Simulation summary

## oxidative addition reaction PtCl2(CO) + CH4 → PtH(CH3)Cl2(CO) in the gas phase
ωB97X-D3(BJ) results
Hirshfeld charge on the Pt in the first reactant: 0.41 e
C-H distance (reacting bond in the second reactant): 1.10 Å
C-H Mayer bond order (reacting bond in the second reactant): 1.00
Hirshfeld charge on the C in the second reactant: -0.17 e

## homogeneous gas reaction in which Pt(CH$_3$)$_2$ oxidatively adds HI to afford PtH(CH$_3$)$_2$I
ωB97X-D3(BJ) results
Hirshfeld charge on the Pt in the first reactant: 0.17 e
I-H distance (reacting bond in the second reactant): 1.61 Å
I-H Mayer bond order (reacting bond in the second reactant): 0.99
Hirshfeld charge on the I in the second reactant: -0.06 e

## homogeneous gas reaction in which Pt(CH$_3$)$_2$(CO)$_2$ oxidatively adds NH$_3$ to afford PtH(CH$_3$)$_2$(NH$_2$)(CO)$_2$
ωB97X-D3(BJ) results
Hirshfeld charge on the Pt in the first reactant: 0.27 e
N-H distance (reacting bond in the second reactant): 1.01 Å
N-H Mayer bond order (reacting bond in the second reactant): 1.00
Hirshfeld charge on the N in the second reactant: -0.33 e

## homogeneous gas reaction in which Pt(CH$_3$)$_2$(CO) oxidatively adds NH$_3$ to afford PtH(CH$_3$)$_2$(NH$_2$)(CO)
ωB97X-D3(BJ) results
Hirshfeld charge on the Pt in the first reactant: 0.26 e
N-H distance (reacting bond in the second reactant): 1.01 Å
N-H Mayer bond order (reacting bond in the second reactant): 1.00
Hirshfeld charge on the N in the second reactant: -0.33 e